Relaxed structures from a DFT study of Ag on Hf's site in HfZrO4 (P-1)

They can include metastable forms and reference structures, such as a clean host or a free molecule. Learned potentials proposed many of the starting structures, and made any amorphous part.

A periodic cell (AgHf11O48Zr12, net moment 1 μB), relaxed in HSE06 with forces of up to 0.15 eV/Å left:
72
Lattice="-6.0065 5.1987 -5.2178 -6.0416 -5.2094 -5.2139 -3.3502 0.0228 10.493" pbc="T T T"
O -8.574 -0.88 -7.065
Zr -10.294 0.237 -6.711
Hf -7.391 -2.36 -6.312
Hf -7.357 2.813 -6.283
O -9.066 1.72 -5.994
O -10.946 -1.272 -5.308
O -6.23 -3.862 -5.061
O -6.252 1.307 -5.09
O -11.365 1.28 -5.014
O -8.147 -1.71 -4.438
O -8.087 3.499 -4.409
Hf -9.84 -2.822 -4.113
Hf -9.779 2.387 -4.104
Zr -6.907 -0.252 -3.706
Zr -12.053 -0.216 -3.652
O -8.612 0.874 -3.383
O -5.351 -1.477 -2.786
O -10.483 -1.346 -2.698
O -5.338 3.804 -2.705
O -5.801 1.293 -2.473
O -10.917 1.35 -2.435
O -5.953 -4.036 -2.294
O -7.623 -0.903 -1.801
O -2.51 -0.873 -1.806
O -7.685 4.27 -1.798
O -12.787 -0.86 -1.745
Zr -9.336 0.21 -1.49
Zr -4.23 0.193 -1.51
Zr -14.519 0.203 -1.445
Hf -6.457 -2.439 -1.083
Hf -6.457 2.806 -1.069
O -8.172 1.716 -0.755
O -3.054 1.712 -0.798
O -8.208 -3.479 -0.743
O -10.027 -1.264 -0.089
O -4.903 -1.274 -0.119
O -5.362 1.266 0.141
O -10.481 1.28 0.154
O -12.34 -1.731 0.85
O -7.215 -1.722 0.825
O -7.209 3.498 0.83
Hf -8.932 -2.795 1.136
Hf -8.924 2.398 1.131
Zr -11.171 -0.197 1.547
Zr -6.034 -0.224 1.538
Zr -0.858 -0.182 1.572
O -7.735 0.893 1.833
O -2.6 0.902 1.836
O -7.751 -4.289 1.9
O -12.918 0.854 1.869
O -9.604 -1.329 2.512
O -4.451 -1.336 2.514
O -9.547 3.888 2.559
O -10.079 -3.853 2.804
O -10.05 1.374 2.771
O -4.92 1.352 2.762
O -6.764 -0.883 3.455
Zr -3.33 0.243 3.721
Zr -8.471 0.266 3.729
Hf -5.509 -2.353 4.141
Hf -5.559 2.828 4.171
O -7.255 -3.477 4.472
O -7.29 1.757 4.457
O -9.223 -1.147 5.08
O -4.01 -1.247 5.15
O -9.127 3.979 5.177
O -4.472 1.292 5.393
Ag -7.951 -2.682 6.13
O -6.235 -1.748 6.069
Hf -8.031 2.401 6.369
Zr -5.121 -0.163 6.821
O -6.86 0.87 7.065

A periodic cell (AgHf11O48Zr12, charge -1), relaxed in HSE06 with forces of up to 0.18 eV/Å left:
72
Lattice="-6.0065 5.1987 -5.2178 -6.0416 -5.2094 -5.2139 -3.3502 0.0228 10.493" pbc="T T T"
O -8.521 -0.899 -7.02
Zr -10.214 0.146 -6.702
Hf -7.292 -2.42 -6.253
Hf -7.322 2.829 -6.299
O -9.066 1.732 -6.048
O -10.937 -1.275 -5.311
O -6.454 -4.047 -5.216
O -11.375 1.268 -5.077
O -6.261 1.332 -5.087
O -8.132 -1.734 -4.384
O -8.087 3.491 -4.418
Hf -9.835 -2.82 -4.112
Hf -9.818 2.398 -4.122
Zr -12.071 -0.219 -3.667
Zr -6.92 -0.219 -3.744
Ag -4.401 -2.773 -3.483
O -8.638 0.883 -3.42
O -10.475 -1.346 -2.705
O -5.377 -1.242 -2.68
O -5.327 3.873 -2.71
O -5.784 -3.822 -2.455
O -10.94 1.348 -2.475
O -5.807 1.372 -2.483
O -12.774 -0.875 -1.764
O -7.658 -0.856 -1.785
O -2.526 -0.862 -1.796
O -7.62 4.364 -1.781
Zr -9.374 0.229 -1.507
Zr -4.229 0.266 -1.497
Zr -14.499 0.273 -1.434
Hf -6.471 2.829 -1.079
Hf -6.494 -2.349 -1.038
O -8.194 -3.458 -0.799
O -8.202 1.759 -0.801
O -3.085 1.784 -0.813
O -10.017 -1.276 -0.098
O -4.898 -1.253 -0.092
O -10.492 1.247 0.145
O -5.383 1.276 0.141
O -7.202 3.459 0.831
O -12.299 -1.775 0.866
O -7.205 -1.74 0.851
Hf -8.947 -2.833 1.113
Hf -8.945 2.401 1.113
Zr -0.87 -0.18 1.468
Zr -11.111 -0.252 1.556
Zr -6.033 -0.201 1.563
O -7.799 -4.379 1.775
O -12.901 0.707 1.786
O -7.763 0.875 1.816
O -2.627 0.872 1.814
O -9.554 -1.353 2.515
O -4.457 -1.345 2.518
O -9.574 3.857 2.549
O -10.078 -3.84 2.719
O -4.927 1.352 2.748
O -10.068 1.352 2.77
O -6.742 -0.819 3.484
Zr -3.35 0.21 3.719
Zr -8.492 0.237 3.762
Hf -5.661 -2.423 4.179
Hf -5.57 2.825 4.161
O -7.32 -3.458 4.28
O -7.296 1.753 4.457
O -9.266 -1.115 5.098
O -4.038 -1.26 5.151
O -9.078 3.936 5.173
O -4.466 1.27 5.344
O -6.242 -1.82 6.155
Hf -8.027 2.421 6.366
Zr -5.117 -0.189 6.796
O -6.862 0.866 7.06

A periodic cell (AgHf11O48Zr12, charge -2, net moment 1 μB), relaxed in HSE06 with forces of up to 0.17 eV/Å left:
72
Lattice="-6.0065 5.1987 -5.2178 -6.0416 -5.2094 -5.2139 -3.3502 0.0228 10.493" pbc="T T T"
O -8.51 -0.898 -6.986
Zr -10.225 0.186 -6.739
Hf -7.298 -2.416 -6.254
Hf -7.325 2.836 -6.292
O -9.062 1.743 -6.035
O -10.935 -1.265 -5.317
O -6.435 -4.04 -5.216
O -11.368 1.279 -5.066
O -6.263 1.325 -5.083
O -8.123 -1.747 -4.37
O -8.078 3.493 -4.409
Hf -9.833 -2.821 -4.12
Hf -9.806 2.398 -4.115
Ag -4.48 -2.743 -3.683
Zr -12.061 -0.214 -3.672
Zr -6.916 -0.229 -3.707
O -8.628 0.886 -3.404
O -10.48 -1.35 -2.709
O -5.324 3.856 -2.713
O -5.435 -1.207 -2.597
O -10.93 1.342 -2.477
O -5.816 1.384 -2.481
O -5.886 -3.894 -2.409
O -12.773 -0.875 -1.762
O -7.714 -0.889 -1.774
O -2.519 -0.859 -1.796
O -7.632 4.338 -1.785
Zr -9.38 0.227 -1.495
Zr -4.242 0.241 -1.503
Zr -14.495 0.28 -1.439
Hf -6.479 -2.369 -1.058
Hf -6.463 2.834 -1.079
O -8.211 -3.455 -0.793
O -8.187 1.743 -0.79
O -3.084 1.78 -0.814
O -10.033 -1.276 -0.094
O -4.89 -1.258 -0.069
O -5.381 1.271 0.137
O -10.49 1.258 0.154
O -7.208 -1.743 0.847
O -7.184 3.451 0.841
O -12.296 -1.807 0.87
Hf -8.95 -2.823 1.113
Hf -8.941 2.404 1.112
Zr -0.847 -0.159 1.491
Zr -11.148 -0.245 1.575
Zr -6.035 -0.208 1.557
O -7.799 -4.381 1.766
O -12.892 0.655 1.825
O -7.763 0.874 1.815
O -2.633 0.865 1.805
O -9.552 -1.347 2.526
O -4.46 -1.347 2.525
O -9.566 3.863 2.55
O -10.065 -3.826 2.725
O -4.93 1.351 2.746
O -10.062 1.361 2.777
O -6.75 -0.82 3.463
Zr -3.337 0.215 3.719
Zr -8.5 0.233 3.761
Hf -5.636 -2.395 4.177
Hf -5.573 2.821 4.162
O -7.291 -3.463 4.263
O -7.302 1.75 4.45
O -3.946 -1.252 5.131
O -9.257 -1.121 5.113
O -9.072 3.942 5.173
O -4.475 1.269 5.344
O -6.182 -1.728 6.064
Hf -8.031 2.413 6.37
Zr -5.113 -0.197 6.78
O -6.873 0.86 7.064

A periodic cell (AgHf11O48Zr12, charge -3), relaxed in HSE06 with forces of up to 0.17 eV/Å left:
72
Lattice="-6.0065 5.1987 -5.2178 -6.0416 -5.2094 -5.2139 -3.3502 0.0228 10.493" pbc="T T T"
O -8.518 -0.905 -6.972
Zr -10.233 0.235 -6.757
Hf -7.325 -2.411 -6.275
Hf -7.321 2.844 -6.278
O -9.048 1.752 -6
O -10.935 -1.256 -5.315
O -6.471 -4.063 -5.245
O -6.254 1.327 -5.07
O -11.351 1.296 -5.027
O -8.117 -1.763 -4.363
O -8.059 3.493 -4.393
Hf -9.832 -2.824 -4.119
Hf -9.785 2.397 -4.089
Zr -6.902 -0.251 -3.67
Zr -12.047 -0.216 -3.671
O -8.601 0.881 -3.387
O -10.478 -1.355 -2.71
O -5.312 3.843 -2.712
O -5.448 -1.202 -2.522
O -10.903 1.333 -2.466
O -5.817 1.38 -2.477
O -5.97 -3.988 -2.302
O -12.777 -0.888 -1.772
O -7.743 -0.931 -1.776
O -2.501 -0.847 -1.778
O -7.652 4.294 -1.794
Zr -9.371 0.22 -1.486
Zr -4.248 0.209 -1.503
Zr -14.5 0.273 -1.465
Hf -6.458 -2.393 -1.057
Hf -6.448 2.834 -1.078
O -8.223 -3.452 -0.782
O -8.16 1.715 -0.772
O -3.099 1.788 -0.814
O -10.042 -1.278 -0.097
O -4.871 -1.266 -0.035
O -5.379 1.258 0.14
O -10.478 1.268 0.163
O -7.21 -1.736 0.845
O -7.167 3.444 0.842
O -12.307 -1.793 0.861
Hf -8.954 -2.812 1.115
Hf -8.93 2.409 1.115
Zr -0.826 -0.151 1.518
Zr -11.188 -0.219 1.599
Zr -6.027 -0.218 1.565
O -7.796 -4.39 1.743
O -7.749 0.882 1.82
O -2.63 0.86 1.803
O -12.875 0.689 1.886
O -9.556 -1.329 2.518
O -4.462 -1.349 2.543
O -9.552 3.867 2.556
O -10.044 -3.798 2.725
O -4.929 1.346 2.747
O -10.055 1.378 2.788
O -6.764 -0.829 3.46
Zr -8.505 0.248 3.749
Zr -3.324 0.22 3.721
O -7.256 -3.486 4.204
Hf -5.61 -2.376 4.188
Hf -5.567 2.819 4.157
O -7.294 1.745 4.457
O -3.855 -1.249 5.118
O -9.293 -1.093 5.086
O -9.057 3.945 5.174
O -4.483 1.273 5.346
O -6.095 -1.669 6.02
Ag -8.052 -2.712 6.428
Hf -8.031 2.407 6.38
Zr -5.109 -0.202 6.78
O -6.872 0.865 7.075

A periodic cell (AgHf11O48Zr12, charge -1, net moment 2 μB), relaxed in HSE06 with forces of up to 0.17 eV/Å left:
72
Lattice="-6.0065 5.1987 -5.2178 -6.0416 -5.2094 -5.2139 -3.3502 0.0228 10.493" pbc="T T T"
O -8.557 -0.878 -7.032
Zr -10.284 0.247 -6.729
Hf -7.369 -2.392 -6.293
Hf -7.345 2.818 -6.284
O -9.062 1.733 -5.994
O -10.941 -1.262 -5.314
O -6.341 -3.971 -5.16
O -6.254 1.274 -5.089
O -11.363 1.287 -5.026
O -8.127 -1.728 -4.412
O -8.073 3.488 -4.401
Hf -9.838 -2.82 -4.122
Hf -9.78 2.385 -4.097
Zr -6.897 -0.262 -3.671
Zr -12.053 -0.217 -3.663
O -8.607 0.875 -3.376
O -5.377 -1.356 -2.656
O -10.481 -1.348 -2.7
O -5.326 3.829 -2.716
O -5.812 1.332 -2.474
O -10.917 1.345 -2.445
O -5.952 -3.995 -2.324
O -12.789 -0.875 -1.762
O -7.677 -0.908 -1.78
O -2.505 -0.864 -1.796
O -7.667 4.289 -1.797
Zr -14.526 0.219 -1.455
Zr -9.354 0.215 -1.48
Zr -4.25 0.19 -1.508
Hf -6.452 -2.412 -1.071
Hf -6.454 2.822 -1.073
O -8.213 -3.462 -0.756
O -8.168 1.718 -0.76
O -3.074 1.744 -0.815
O -10.045 -1.263 -0.08
O -4.89 -1.269 -0.072
O -5.369 1.266 0.14
O -10.481 1.277 0.161
O -7.217 -1.723 0.839
O -7.195 3.479 0.835
O -12.345 -1.739 0.856
Hf -8.946 -2.796 1.127
Hf -8.924 2.401 1.126
Zr -6.028 -0.219 1.546
Zr -0.851 -0.173 1.537
Zr -11.195 -0.196 1.572
O -7.77 -4.323 1.847
O -7.74 0.889 1.843
O -2.616 0.887 1.819
O -12.908 0.866 1.873
O -9.593 -1.324 2.532
O -4.45 -1.338 2.525
O -9.555 3.881 2.55
O -10.07 -3.828 2.762
O -10.05 1.373 2.779
O -4.923 1.351 2.756
O -6.759 -0.866 3.456
Zr -8.482 0.247 3.744
Zr -3.322 0.239 3.724
Hf -5.527 -2.357 4.154
Hf -5.565 2.828 4.169
O -7.244 -3.493 4.367
O -7.289 1.743 4.46
O -9.179 -1.198 5.131
O -3.95 -1.246 5.133
O -9.101 3.943 5.167
O -4.48 1.288 5.372
O -6.166 -1.717 6.046
Ag -7.969 -2.709 6.206
Hf -8.039 2.396 6.368
Zr -5.115 -0.173 6.798
O -6.866 0.864 7.068

A periodic cell (AgHf11O48Zr12, charge +1), relaxed in DD-RSH-CAM with forces of up to 0.46 eV/Å left:
72
Lattice="-6.0065 5.1987 -5.2178 -6.0416 -5.2094 -5.2139 -3.3502 0.0228 10.493" pbc="T T T"
O -8.629 -0.779 -7.19
Zr -10.313 0.098 -6.557
Hf -7.357 -2.404 -6.286
Hf -7.381 2.791 -6.296
O -9.105 1.699 -6.043
O -6.409 -4.021 -5.26
O -10.979 -1.292 -5.267
O -6.254 1.319 -5.08
O -11.383 1.26 -5.006
O -8.208 -1.638 -4.494
O -8.122 3.522 -4.449
Hf -9.835 -2.82 -4.086
Hf -9.812 2.399 -4.1
Zr -6.933 -0.23 -3.751
Ag -4.419 -2.713 -3.556
Zr -12.1 -0.222 -3.587
O -8.608 0.914 -3.382
O -10.52 -1.337 -2.687
O -5.36 -1.261 -2.654
O -5.307 3.911 -2.712
O -5.793 1.369 -2.464
O -5.648 -3.859 -2.449
O -10.901 1.355 -2.416
O -7.682 -0.953 -1.863
O -7.639 4.302 -1.856
O -12.883 -1.007 -1.816
O -2.55 -0.89 -1.825
Zr -9.331 0.215 -1.506
Zr -4.226 0.265 -1.474
Zr -14.612 0.165 -1.444
Hf -6.491 2.817 -1.074
Hf -6.477 -2.36 -1.015
O -3.083 1.776 -0.777
O -8.102 -3.572 -0.678
O -8.142 1.693 -0.736
O -13.023 1.34 -0.515
O -10.024 -1.286 -0.102
O -4.918 -1.264 -0.072
O -10.411 1.258 0.172
O -5.364 1.28 0.177
O -12.336 -1.706 0.817
O -7.259 -1.651 0.778
O -13.005 0.962 0.845
O -7.272 3.578 0.776
Hf -8.92 -2.837 1.136
Hf -8.902 2.391 1.147
Zr -11.055 -0.273 1.483
Zr -0.874 -0.189 1.464
Zr -6.039 -0.214 1.573
O -7.709 0.932 1.904
O -2.541 0.964 1.872
O -7.669 -4.16 2.079
O -9.613 -1.355 2.495
O -4.459 -1.332 2.53
O -9.594 3.883 2.551
O -10.076 -3.856 2.724
O -10.069 1.344 2.771
O -4.887 1.328 2.775
O -6.823 -0.997 3.425
Zr -3.303 0.228 3.723
Zr -8.486 0.23 3.778
Hf -5.519 -2.358 4.182
Hf -5.586 2.799 4.167
O -7.248 1.65 4.54
O -4.04 -1.27 5.134
O -9.307 -1.139 5.074
O -9.132 3.904 5.173
O -4.419 1.272 5.365
O -6.331 -1.688 6.05
Hf -8.027 2.411 6.379
Zr -5.158 -0.161 6.799
O -6.833 0.935 7.135

A periodic cell (AgHf11O48Zr12, net moment 1 μB), relaxed in DD-RSH-CAM with forces of up to 0.11 eV/Å left:
72
Lattice="-6.0065 5.1987 -5.2178 -6.0416 -5.2094 -5.2139 -3.3502 0.0228 10.493" pbc="T T T"
O -8.612 -0.907 -7.133
Zr -10.312 0.209 -6.64
Hf -7.421 -2.352 -6.32
Hf -7.357 2.82 -6.272
O -9.053 1.699 -5.978
O -10.964 -1.281 -5.305
O -6.238 -3.834 -5.054
O -6.229 1.371 -5.064
O -11.349 1.277 -4.989
O -8.195 -1.678 -4.466
O -8.103 3.533 -4.434
Hf -9.843 -2.832 -4.105
Hf -9.779 2.4 -4.099
Zr -6.924 -0.234 -3.733
Zr -12.065 -0.218 -3.637
O -8.603 0.91 -3.364
O -5.387 -1.457 -2.831
O -10.505 -1.345 -2.704
O -5.351 3.807 -2.701
O -5.789 1.291 -2.462
O -10.902 1.351 -2.415
O -5.908 -4.044 -2.275
O -12.81 -0.883 -1.764
O -7.652 -0.932 -1.844
O -2.526 -0.887 -1.825
O -7.694 4.25 -1.825
Zr -9.324 0.217 -1.503
Zr -4.23 0.202 -1.511
Zr -14.519 0.224 -1.425
Hf -6.463 -2.427 -1.104
Hf -6.466 2.8 -1.072
O -3.061 1.695 -0.771
O -8.174 -3.522 -0.723
O -8.158 1.696 -0.736
O -10.013 -1.277 -0.116
O -4.918 -1.281 -0.147
O -10.457 1.268 0.171
O -5.362 1.263 0.157
O -12.318 -1.72 0.817
O -7.227 -1.7 0.785
O -7.224 3.522 0.81
Hf -8.908 -2.825 1.122
Hf -8.915 2.409 1.137
Zr -11.063 -0.255 1.513
Zr -6.049 -0.229 1.534
Zr -0.852 -0.169 1.573
O -7.721 0.913 1.848
O -7.724 -4.259 1.94
O -12.877 0.709 1.911
O -2.575 0.931 1.866
O -9.596 -1.351 2.477
O -4.474 -1.327 2.503
O -9.557 3.892 2.561
O -10.065 -3.859 2.815
O -4.902 1.341 2.772
O -10.032 1.367 2.782
O -6.797 -0.914 3.438
Zr -3.323 0.231 3.723
Zr -8.47 0.291 3.739
Hf -5.527 -2.356 4.156
Hf -5.561 2.825 4.162
O -7.268 1.736 4.485
O -7.217 -3.528 4.551
O -9.371 -1.043 5.005
O -4.015 -1.26 5.138
O -9.131 4.009 5.183
O -4.447 1.284 5.394
Ag -7.967 -2.644 6.121
O -6.241 -1.731 6.068
Hf -8.011 2.418 6.383
Zr -5.119 -0.169 6.822
O -6.836 0.899 7.092

A periodic cell (AgHf11O48Zr12, charge -1), relaxed in DD-RSH-CAM with forces of up to 0.16 eV/Å left:
72
Lattice="-6.0065 5.1987 -5.2178 -6.0416 -5.2094 -5.2139 -3.3502 0.0228 10.493" pbc="T T T"
O -8.537 -0.925 -7.044
Zr -10.203 0.149 -6.702
Hf -7.304 -2.427 -6.258
Hf -7.333 2.823 -6.304
O -9.055 1.709 -6.021
O -10.947 -1.277 -5.324
O -6.443 -4.045 -5.214
O -11.364 1.266 -5.064
O -6.25 1.338 -5.078
O -8.146 -1.714 -4.409
O -8.098 3.513 -4.44
Hf -9.833 -2.822 -4.11
Hf -9.817 2.399 -4.122
Zr -12.076 -0.221 -3.666
Zr -6.932 -0.215 -3.748
Ag -4.385 -2.763 -3.452
O -8.625 0.908 -3.397
O -10.489 -1.345 -2.715
O -5.386 -1.234 -2.697
O -5.337 3.885 -2.72
O -10.926 1.345 -2.464
O -5.791 1.376 -2.473
O -5.754 -3.81 -2.45
O -12.793 -0.906 -1.791
O -7.672 -0.881 -1.811
O -2.539 -0.879 -1.811
O -7.639 4.339 -1.805
Zr -9.369 0.229 -1.51
Zr -4.225 0.263 -1.499
Zr -14.496 0.268 -1.439
Hf -6.477 2.832 -1.082
Hf -6.496 -2.349 -1.038
O -8.181 -3.481 -0.78
O -8.188 1.735 -0.779
O -3.077 1.758 -0.788
O -10.03 -1.278 -0.108
O -4.913 -1.255 -0.103
O -5.372 1.276 0.149
O -10.476 1.248 0.155
O -12.315 -1.746 0.836
O -7.22 -1.716 0.827
O -7.216 3.483 0.805
Hf -8.941 -2.835 1.112
Hf -8.939 2.398 1.117
Zr -0.876 -0.179 1.466
Zr -11.112 -0.254 1.556
Zr -6.036 -0.204 1.566
O -7.78 -4.356 1.795
O -12.867 0.746 1.823
O -7.743 0.897 1.837
O -2.607 0.898 1.836
O -9.567 -1.353 2.504
O -4.47 -1.341 2.508
O -9.594 3.854 2.54
O -10.062 -3.846 2.724
O -10.051 1.348 2.778
O -4.913 1.345 2.755
O -6.763 -0.847 3.465
Zr -3.346 0.208 3.717
Zr -8.488 0.242 3.757
Hf -5.667 -2.425 4.187
Hf -5.574 2.822 4.155
O -7.297 -3.501 4.308
O -7.283 1.73 4.482
O -4.049 -1.261 5.148
O -9.294 -1.102 5.081
O -9.095 3.931 5.162
O -4.454 1.269 5.354
O -6.275 -1.8 6.144
Hf -8.023 2.425 6.366
Zr -5.125 -0.194 6.802
O -6.845 0.895 7.085

A periodic cell (AgHf11O48Zr12, charge -2, net moment 1 μB), relaxed in DD-RSH-CAM with forces of up to 0.11 eV/Å left:
72
Lattice="-6.0065 5.1987 -5.2178 -6.0416 -5.2094 -5.2139 -3.3502 0.0228 10.493" pbc="T T T"
O -8.527 -0.93 -7.009
Zr -10.216 0.187 -6.738
Hf -7.308 -2.421 -6.256
Hf -7.333 2.834 -6.293
O -9.052 1.722 -6.012
O -10.946 -1.269 -5.328
O -6.423 -4.038 -5.213
O -11.358 1.278 -5.052
O -6.252 1.33 -5.072
O -8.136 -1.73 -4.391
O -8.089 3.514 -4.431
Hf -9.831 -2.824 -4.117
Hf -9.804 2.399 -4.115
Ag -4.479 -2.736 -3.687
Zr -12.064 -0.217 -3.67
Zr -6.927 -0.226 -3.708
O -8.615 0.91 -3.381
O -10.494 -1.349 -2.718
O -5.335 3.866 -2.722
O -5.447 -1.197 -2.607
O -10.916 1.338 -2.467
O -5.798 1.387 -2.471
O -5.861 -3.892 -2.404
O -12.791 -0.903 -1.787
O -7.729 -0.913 -1.799
O -2.536 -0.882 -1.816
O -7.648 4.316 -1.808
Zr -9.374 0.226 -1.496
Zr -4.238 0.238 -1.504
Zr -14.49 0.275 -1.443
Hf -6.482 -2.37 -1.06
Hf -6.468 2.835 -1.081
O -8.197 -3.48 -0.772
O -8.173 1.72 -0.768
O -3.074 1.753 -0.787
O -10.045 -1.279 -0.104
O -4.905 -1.262 -0.079
O -5.37 1.27 0.145
O -10.475 1.26 0.164
O -12.313 -1.776 0.842
O -7.222 -1.718 0.822
O -7.199 3.476 0.815
Hf -8.944 -2.824 1.113
Hf -8.933 2.402 1.115
Zr -0.852 -0.157 1.491
Zr -11.149 -0.247 1.578
Zr -6.04 -0.21 1.558
O -7.778 -4.356 1.789
O -7.742 0.897 1.837
O -2.614 0.889 1.829
O -12.858 0.691 1.862
O -9.562 -1.347 2.517
O -4.475 -1.343 2.514
O -9.587 3.861 2.539
O -10.047 -3.828 2.733
O -4.916 1.344 2.755
O -10.046 1.358 2.787
O -6.772 -0.849 3.44
Zr -3.333 0.213 3.719
Zr -8.497 0.239 3.757
Hf -5.641 -2.395 4.179
Hf -5.577 2.818 4.157
O -7.27 -3.5 4.295
O -7.287 1.726 4.475
O -3.957 -1.256 5.124
O -9.28 -1.11 5.099
O -9.087 3.938 5.163
O -4.462 1.27 5.355
O -6.207 -1.696 6.041
Hf -8.029 2.416 6.37
Zr -5.121 -0.197 6.785
O -6.856 0.89 7.09

A periodic cell (AgHf11O48Zr12, charge -3), relaxed in DD-RSH-CAM with forces of up to 0.17 eV/Å left:
72
Lattice="-6.0065 5.1987 -5.2178 -6.0416 -5.2094 -5.2139 -3.3502 0.0228 10.493" pbc="T T T"
O -8.533 -0.941 -6.994
Zr -10.226 0.229 -6.753
Hf -7.328 -2.416 -6.269
Hf -7.328 2.845 -6.28
O -9.035 1.728 -5.977
O -10.947 -1.263 -5.323
O -6.457 -4.065 -5.238
O -6.243 1.331 -5.062
O -11.341 1.298 -5.016
O -8.131 -1.741 -4.383
O -8.074 3.515 -4.419
Hf -9.828 -2.825 -4.115
Hf -9.783 2.397 -4.089
Zr -12.051 -0.219 -3.671
Zr -6.911 -0.249 -3.669
O -8.586 0.908 -3.362
O -10.494 -1.353 -2.717
O -5.327 3.846 -2.725
O -5.466 -1.189 -2.525
O -10.887 1.329 -2.457
O -5.8 1.384 -2.469
O -5.954 -3.997 -2.291
O -7.762 -0.954 -1.8
O -12.794 -0.915 -1.797
O -2.519 -0.869 -1.802
O -7.668 4.273 -1.819
Zr -9.365 0.22 -1.485
Zr -4.247 0.21 -1.505
Zr -14.492 0.272 -1.464
Hf -6.462 -2.392 -1.064
Hf -6.453 2.836 -1.081
O -8.208 -3.476 -0.76
O -3.087 1.76 -0.787
O -8.146 1.693 -0.749
O -10.053 -1.281 -0.108
O -4.884 -1.269 -0.045
O -10.465 1.269 0.175
O -5.368 1.261 0.15
O -12.322 -1.768 0.835
O -7.224 -1.712 0.817
O -7.181 3.468 0.816
Hf -8.949 -2.813 1.116
Hf -8.924 2.41 1.114
Zr -0.832 -0.15 1.516
Zr -11.191 -0.224 1.602
Zr -6.033 -0.219 1.563
O -7.777 -4.367 1.766
O -7.733 0.907 1.844
O -2.614 0.883 1.828
O -12.85 0.71 1.919
O -9.57 -1.329 2.51
O -4.478 -1.345 2.533
O -9.57 3.869 2.545
O -10.025 -3.8 2.733
O -4.914 1.34 2.757
O -10.038 1.376 2.797
O -6.783 -0.855 3.432
Zr -8.5 0.248 3.749
Zr -3.318 0.218 3.723
O -7.234 -3.518 4.233
Hf -5.614 -2.375 4.187
Hf -5.572 2.818 4.155
O -7.28 1.72 4.48
O -3.864 -1.253 5.108
O -9.312 -1.084 5.077
O -9.071 3.939 5.162
O -4.47 1.279 5.355
O -6.109 -1.629 5.989
Ag -8.049 -2.707 6.429
Hf -8.028 2.409 6.378
Zr -5.113 -0.196 6.78
O -6.854 0.894 7.1

A periodic cell (AgHf11O48Zr12, charge -1, net moment 2 μB), relaxed in DD-RSH-CAM with forces of up to 0.14 eV/Å left:
72
Lattice="-6.0065 5.1987 -5.2178 -6.0416 -5.2094 -5.2139 -3.3502 0.0228 10.493" pbc="T T T"
O -8.571 -0.9 -7.057
Zr -10.28 0.245 -6.732
Hf -7.371 -2.395 -6.295
Hf -7.357 2.813 -6.289
O -9.055 1.71 -5.972
O -10.955 -1.263 -5.323
O -6.323 -3.982 -5.164
O -6.24 1.276 -5.08
O -11.351 1.285 -5.017
O -8.136 -1.711 -4.434
O -8.087 3.508 -4.426
Hf -9.835 -2.821 -4.119
Hf -9.777 2.385 -4.094
Zr -6.899 -0.264 -3.671
Zr -12.061 -0.215 -3.66
O -8.593 0.896 -3.353
O -10.501 -1.345 -2.711
O -5.341 3.832 -2.728
O -5.398 -1.333 -2.647
O -5.797 1.335 -2.465
O -10.905 1.346 -2.435
O -5.941 -4 -2.314
O -12.808 -0.896 -1.782
O -7.703 -0.936 -1.807
O -2.519 -0.883 -1.817
O -7.679 4.271 -1.82
Zr -14.533 0.206 -1.461
Zr -9.351 0.216 -1.483
Zr -4.245 0.191 -1.508
Hf -6.455 -2.407 -1.072
Hf -6.459 2.823 -1.077
O -3.06 1.724 -0.788
O -8.196 -3.488 -0.732
O -8.155 1.697 -0.736
O -10.055 -1.265 -0.091
O -4.901 -1.269 -0.077
O -10.467 1.284 0.171
O -5.36 1.268 0.151
O -12.359 -1.713 0.831
O -7.23 -1.694 0.814
O -7.21 3.505 0.811
Hf -8.936 -2.794 1.129
Hf -8.917 2.398 1.131
Zr -0.854 -0.171 1.535
Zr -11.196 -0.199 1.569
Zr -6.033 -0.219 1.552
O -2.597 0.91 1.841
O -7.751 -4.295 1.878
O -12.891 0.891 1.889
O -7.723 0.911 1.868
O -9.607 -1.321 2.521
O -4.461 -1.335 2.52
O -9.572 3.885 2.541
O -10.058 -3.836 2.765
O -10.033 1.368 2.79
O -4.906 1.35 2.767
O -6.773 -0.892 3.435
Zr -8.475 0.241 3.747
Zr -3.314 0.243 3.723
Hf -5.521 -2.349 4.154
Hf -5.572 2.828 4.166
O -7.228 -3.519 4.397
O -7.275 1.718 4.484
O -9.189 -1.203 5.123
O -3.959 -1.246 5.124
O -9.117 3.931 5.152
O -4.465 1.293 5.384
O -6.193 -1.69 6.018
Ag -7.952 -2.723 6.201
Hf -8.034 2.398 6.369
Zr -5.126 -0.172 6.799
O -6.849 0.893 7.093
